Relaxed structures from a DFT study of the gas-phase reaction MoOCl4 + Si(OH)3(Si(OH)3) → MoO(Si(OH)3)Cl3 + SiCl(OH)3; second reactant: a molecular model of an oxygen vacancy, surface modeled: silica

They can include metastable forms and fragments. Learned potentials proposed many of the starting structures.

A free molecule (3 Cl, 3 H, 1 Mo, 4 O and 1 Si atoms, singlet), relaxed in ωB97X-D3(BJ):
12
pbc="F F F"
Mo -1.321 0.844 0.571
Cl 0.607 2.154 0.318
Cl -1.611 1.88 2.574
Cl -1.949 -1.247 1.101
O 1.13 0.131 -1.866
H 1.296 1.078 -1.82
Si 0.569 -0.575 -0.517
O 0.069 -2.018 -1.064
H -0.205 -2.669 -0.41
O 1.582 -0.821 0.741
H 1.993 -0.044 1.136
O -2.161 1.287 -0.763

The products' complex (4 Cl, 6 H, 1 Mo, 7 O and 2 Si atoms, singlet), relaxed in ωB97X-D3(BJ):
20
pbc="F F F"
Mo -1.707 0.754 -0.76
Cl -2.031 -1.461 -0.881
Cl -0.285 2.692 -0.39
Cl -3.017 1.812 0.804
Cl 1.879 -0.26 2.879
O -2.16 1.257 -2.25
O 1.857 0.618 -0.299
H 1.834 1.406 0.251
Si 0.761 0.528 -1.499
O 0.981 1.376 -2.87
H 0.68 2.291 -2.858
O 1 -1.055 -1.9
H 0.497 -1.409 -2.64
Si 0.307 -1.124 1.901
O 0.76 -2.129 0.742
H 1.073 -1.838 -0.13
O -0.625 -1.87 2.999
H -0.204 -2.436 3.653
O -0.637 0.109 1.295
H -0.964 0.74 1.953

The reactants' complex (4 Cl, 6 H, 1 Mo, 7 O and 2 Si atoms, singlet), relaxed in ωB97X-D3(BJ):
20
pbc="F F F"
Mo -2.139 -0.09 1.918
Cl -1.829 1.539 3.487
Cl -0.472 -1.316 2.886
Cl -1.837 -1.358 0.015
Cl -3.285 1.417 0.609
O -3.424 -0.857 2.562
O 0.544 -1.706 -2.381
H -0.031 -1.125 -2.891
Si 1.391 -1.012 -1.16
O 1.588 -2.125 0.022
H 0.8 -2.596 0.314
O 2.899 -0.516 -1.597
H 3.56 -1.183 -1.809
Si 0.444 1.007 -0.533
O -0.712 1.38 -1.622
H -1.497 1.859 -1.332
O -0.286 1.049 0.99
H 0.218 1.547 1.646
O 1.611 2.148 -0.354
H 2.457 1.936 -0.768
